{"compound": "ZrPbSi3Ge5", "space_group": "Imm2", "method": "GGA-PBE", "remark": "doubtful: it includes the strain energy of another functional's geometry", "formation energy referenced to the I-4m2 phases of Pb2Si3Ge5 and Zr2Si3Ge5 [meV atom⁻¹]": 2.354}